Calculations on lutetium(III) telluride (#70) (start: r²SCAN, carriers: electrons) with G0W0 from r2SCAN, with spin-orbit coupling where it matters, averaged at 300 K, over all directions yield a mean electron mass by G0W0 of 0.32 mₑ.